Crystal  Space group  System  Functional  Remark  Result
diamond cubic silicon  Fd-3m, No. 227  complex formed by a copper interstitial defect and a substitutional tin dopant, charge 0, spin 1/2, about C2v symmetry, nucleus: Cu with 9 Si at 2.44 to 2.79 Å and 1 Sn at 2.77 Å, part of the defect and with the most spin  PBEsol on HSE06 geometries  not checked against measurements; probably depends on the cell's size  copper-63 quadrupolar coupling constant 3.62 MHz
amorphous In-Ga-Zn oxide (In:Ga:Zn = 1:1:4)  -  H atom (neighbours Zn at 1.71 Å (which has 3 O), Zn at 1.75 Å (3 O), In at 2.30 Å (2 O); nearest O at 2.82 and 2.95 Å) at an O vacancy holding one H (charge 0; as H on metal; the missing O was bonded to 1 In and 2 Zn; nearest metals Zn at 1.8 Å, Zn at 1.9 Å, In at 2.5 Å, Zn at 2.8 Å and In at 3.0 Å)  HSE06 on r2SCAN geometries  a learned potential made the glass; this form is never the stable one in HSE06  s-orbital spin population in the atom's PAW sphere 0.023 electrons
SiCl<sub>4</sub>* → SiCl<sub>3</sub>* + Cl* on Si-terminated tetragonal WSi<sub>2</sub>(112) with 8.0 Cl/nm² preadsorbed  -  lateral cell area: 1.24 nm²  rev-vdW-DF2  the layer has a lower arrangement that the search missed; the barrier may be too high, as the path starts above the reactants' lowest state; the surface itself rearranges; the layer rearranges into a higher form than its reference, and a lower one may exist; may include a further rebuilding of the surface  stretched Cl-Si bond length in the TS geometry (bond breaking) 2.31 Å; TS imaginary mode frequency with a frozen slab (absolute value) 98 cm-1; net adsorbate charge at the transition state from Bader analysis -0.35 e; ZPE correction to the forward barrier -0.02 eV
wurtzite gallium nitride  -  complex formed by a nitrogen monovacancy and gallium-site lithium, charge 0, spin 1/2, about Cs symmetry, nucleus: N with 4 Ga at 1.91 to 1.98 Å, 1.91 Å from the atom with the most spin, mean of 2 alike  DD-PBE0 on HSE06 geometries  this charge is never the stable one  a<sub>iso</sub>(¹⁴N) 7.23 MHz; dipolar hyperfine coupling T of ¹⁴N (A∥ = A<sub>iso</sub> + 2T) 2.06 MHz; C<sub>Q</sub>(¹⁴N) 0.53 MHz; Voronoi spin population of the atom 0.041 electrons
(111) BaF<sub>2</sub> surface  -  reaction Ba(HCOO)* + F* → Ba vacancy + BaF(HCOO)(g) at a top Ba atom (originally bonded to 7 F), A = 1.48 nm² per surface cell  RPBE//r2SCAN+rVV10  not checked against measurements  E<sub>des</sub>(etch product) 3.65 eV
HfZrO4  Pc  Ga on Hf's site next to Si on Hf's site, polar orthorhombic phase, Hf and Zr in alternate (001) planes, charge 0, spin 1/2, about C1 symmetry, nucleus: Zr with 7 O at 2.01 to 2.39 Å, 2.39 Å from the atom with the most spin  r2SCAN on HSE06 geometries  a lower, rearranged state exists; the isotropic part is numerically unsure by about 3 MHz; the isotropic part lacks core polarization; in a test radical the isotropic part was over 25% off the all-electron value  a<sub>iso</sub>(⁹¹Zr) 3.23 MHz
cubic lanthanum oxide  Ia-3, No. 206  oxygen-site bromine, chemical potentials referenced to the elemental phases  r2SCAN with HSE06 band edges  not converged with the cell's size; not checked against measurements  formation energy for E<sub>F</sub> in the middle of the band gap 2.94 eV; lowest-formation-energy charge state at midgap 1 e
monoclinic hafnium oxide  -  complex formed by an oxygen monovacancy and hafnium-site lutetium, at the O site with 3 Hf neighbors (average distance 2.08 Å), spin moment 1 μB in the 0 charge state and 0 μB in the -1 charge state  DD-r2SCAN  the host also self-traps holes; such values missed their lab check  vertical luminescence energy for valence-band hole capture, initial defect charge -1 4.04 eV; optical ionization energy (vertical) for hole detrapping from charge 0 6.00 eV
Ru<sub>2</sub>Al<sub>3</sub>  I4/mmm, No. 139  unsupported 0.66-nm-thick nanosheet with (101) faces, made, 11 atomic planes thick, aluminum outermost on each side, initially 0.58 Å from the aluminum plane beneath, conduction along [010] at 300 K  PBEsol on rescaled r2SCAN geometries  not checked against measurements  Sharvin conductance per unit width 4.61 G₀/nm; ballistic Landauer conductance per cross-sectional area G/A 0.540 ×10¹⁵ S/m²; ballistic conductance per unit area relative to bulk 1.10; (σ/τ)/(σ/τ)_bulk at equal constant τ 0.725
In-Ga-Zn oxide (amorphous, 3:1:1 metal atomic ratio)  -  In atom (bonded to 6 O; 3.74 Å from the defect) at an O vacancy (charge +2; the missing O was bonded to 2 In and 1 Ga; nearest metals Ga at 2.1 Å, In at 2.2 Å, In at 2.3 Å, In at 3.1 Å and Zn at 3.4 Å)  DFT (r2SCAN)  not checked against measurements; a learned potential made the glass; without the cell's charged background, about 0.2 eV higher per unit of positive charge; with the core hole its sign may differ  initial-state chemical shift of the In 1s binding energy from its mean in the defect-free film 0.09 eV; initial-state ΔBE(In 1s) vs. the same atom without the defect -0.09 eV
InGaZnO<sub>4</sub> (amorphous, quench rate = 3 K/ps)  -  O atom (bonded to 2 In, 1 Ga and 1 Zn at 1.97 to 2.12 Å), undefected host, quenched structure no. 6  DFT (r2SCAN)  such values missed their lab check; a learned potential made the glass  ¹⁷O quadrupole coupling constant (C_Q) -1.86 MHz; electric field gradient asymmetry parameter 0.40
alpha-alumina  R-3c, No. 167  oxygen-site nitrogen, net magnetization 0 μB (q = +1), 1 μB (q = 0)  DD-r2SCAN  the spin is unsure; a lower electronic state was found; one vibration describes it poorly; from an extrapolated curve; such barriers missed their lab check, and real ones can be far lower  classical electron capture barrier at charge +1 from the configuration coordinate diagram 0.47 eV
Ga-Zn-O in the amorphous phase (Ga:Zn at. ratio 5:1)  -  O atom (bonded to 2 Ga and 2 Zn at 1.90 to 2.11 Å), undefected host, quenched structure no. 8  HSE06 on r2SCAN geometries  such values missed their lab check; a learned potential made the glass  ¹⁷O quadrupole coupling constant (C_Q) 2.59 MHz
the gas-phase silylation MoH2Cp2 + Si2Cl6 → MoH(SiCl3)Cp2 + SiHCl3  -  -  ωB97M-V//ωB97X-D3(BJ)  not checked against measurements  ΔH<sub>rxn</sub> at 298 K -96.4 kJ mol⁻¹; ΔG<sub>rxn</sub> (100 °C, 1 bar) -95.0 kJ mol⁻¹; ΔG<sub>rxn</sub> (200 °C, 1 bar) -95.3 kJ mol⁻¹; ΔG<sub>rxn</sub> (300 °C, 1 bar) -95.7 kJ mol⁻¹; ΔG<sub>rxn</sub> (400 °C, 1 bar) -96.2 kJ mol⁻¹
surface formed when 18.8 O atoms per nm² are added to clean Ge(100) with p(2×2) dimer buckling  -  recoil ejection of GeO from the surface, kick along the outward normal to the group GeO as a whole with ligands that it shared with its neighbours, which has 3 Ge-O and 1 O-Ge bonds to the surface and whose Ge lies 1.11 Å below the highest atom, 1.28 nm² cell at 0 K, one trajectory after a recoil of 18.21 eV, the departing fragment being the kicked atoms with any ligands that hung on them, less any that have broken away  r2SCAN molecular dynamics  -  spin moment integrated in the departing fragment's atomic spheres at 8.5 fs 0.00 Bohr magnetons; spin moment integrated in the departing fragment's atomic spheres at 17.42 fs 0.00 Bohr magnetons; spin moment integrated in the departing fragment's atomic spheres at 27.17 fs 0.00 Bohr magnetons; spin moment integrated in the departing fragment's atomic spheres at 38.78 fs 0.00 Bohr magnetons; spin moment integrated in the departing fragment's atomic spheres at 52.98 fs 0.00 Bohr magnetons; spin moment integrated in the departing fragment's atomic spheres at 73.33 fs 0.14 Bohr magnetons
substitutional N on a threefold-coordinated C site with three Si neighbors near the 4H-SiC/SiO<sub>2</sub> interface (polar faces)  -  0.9 Å inside 4H-SiC from interface 2, SiO<sub>2</sub>/4H-SiC on the (000-1) C face  HISS  one site in one model; not checked against measurements  passivation reaction energy (negative if exothermic) exchanging atoms with N2 molecules and graphite (Fermi level at mid-gap of 4H-SiC) -3.27 eV
quartz (silica)  P3<sub>2</sub>21, No. 154  complex formed by silicon-site hafnium and silicon-site hafnium, charge +1, spin 1/2, about C1 symmetry, nucleus: Si with 4 O at 1.61 Å, 4.22 Å from the atom with the most spin  hybrid DFT (HSE06)  the isotropic part lacks core polarization  weakest principal silicon-29 hyperfine coupling -0.32 MHz; intermediate-magnitude principal value of the ²⁹Si hyperfine tensor -0.52 MHz; silicon-29 hyperfine interaction along the principal axis of strongest coupling -1.17 MHz
In-Ga-Zn oxide (amorphous, 3:2:1 metal atomic ratio)  -  O atom (bonded to 2 In and 1 Ga; 2.89 Å from the defect) at an O vacancy with one H 2.0 Å away (charge -1; as H on metal; the missing O was bonded to 3 In and 1 Ga; the metals nearest to the vacant site are Ga at 1.8 Å, In at 1.8 Å, In at 2.2 Å, In at 2.4 Å and Ga at 3.8 Å)  DFT (r2SCAN)  such values missed their lab check; a learned potential made the glass; it may ionize in a larger cell; metals trap two of the electrons, and in HSE06 such forms are almost never as stable as charge +1  ¹⁷O quadrupole coupling constant (C_Q) 5.08 MHz; electric field gradient asymmetry parameter 0.17
solid La(C11H20NO2)3 (C11H20NO2 has SMILES COCCN=C(C)C=C([O-])C(C)(C)C)  -  molecular crystal, space group P21/c, 4 formula units per primitive cell, hypothetical packing copied from the Gd analogue  rev-vdW-DF2  -  dens. 1.325 g/cm^3; unique-axis length 25.265 Å
the reaction CHCHNH* → CHCHN* + H* on Al-terminated Ni2Al3(10-11)  -  -  harmonic transition-state theory on rev-vdW-DF2  this method missed its lab check on barriers  log10(k<sub>f</sub>/s⁻¹) at 200 °C -2.6; log10(k<sub>f</sub>/s⁻¹) at 300 °C 0.2; log10(k<sub>f</sub>/s⁻¹) at 400 °C 2.1; log10 k<sub>b</sub> (s⁻¹ per site, unit coverages) at 300 °C -0.3
TiO<sub>2</sub>(001) (anatase, hydroxylated, terminal OH at 4.7 nm⁻²)  -  surface Ti atom (bonded to 5 O, and to N of the adsorbate; 1.6 Å below the adsorbate-free surface's top heavy atom) beside intact adsorbed BuNH2, θ = 0.78 nm⁻²  HSE06 ΔSCF on r2SCAN+rVV10 geometries  the real surface's full reconstruction is left out; at best metastable, as a reacted form is lower; less sure for a transition metal in a compound  XPS chemical shift of Ti 2p3/2 from the substrate component -0.22 eV
polar orthorhombic Hf<sub>0.5</sub>Zr<sub>0.5</sub>O<sub>2</sub>(111) thin film (space group Pca2_1) with platinum (111) top and bottom electrodes shorted together  -  6 cation planes thick, ordered alloy, fcc Pt strained to fit the film, abrupt single-domain model, polarization counted from cubic fluorite, with 1/2 H added for each outermost cation at its top interface  r2SCAN+rVV10  not checked against measurements; an electrode reconstructed  difference in electron barrier height averaged over both contacts (upward minus downward polarisation) 0.07 eV; energy asymmetry between the polar states, E(P<sub>up</sub>) − E(P<sub>down</sub>) 0.06 J m-2; top-electrode voltage at which both polarization states are equally stable (to first order) -0.09 V
a Ge dangling bond (backed by three Ge) near the interface of GeO2 on Ge(001) (model 2)  -  2.3 Å into the Ge from interface 1, total charge 0, reaction: Ge• + H2 → Ge-H + H  r2SCAN+rVV10  one path at one site in one model; not checked against measurements  E(separated products) − E(separated reactants) 1.49 eV
amorphous In-Zn oxide (In:Zn = 1:1)  -  O atom (of a hydroxyl; neighbours Zn at 2.03 Å (which has 5 O), In at 2.27 Å (6 O), In at 2.36 Å (5 O); H at 0.984 Å; 0.98 Å from the defect) at interstitial H (charge +1; as a hydroxyl; nearest metals Zn at 2.5 Å, Zn at 2.6 Å, Zn at 2.6 Å, In at 2.6 Å and In at 2.8 Å), 1 eV broadening, energy scale calibrated to ZnO's measured peak  r2SCAN with half a core hole  not checked against measurements; a learned potential made the glass  O K-edge absorption intensity at the top of peak 1 of 2 (as a cross section) 0.75 Mb; O K-edge absorption cross section at the 2nd of 2 peaks 1.49 Mb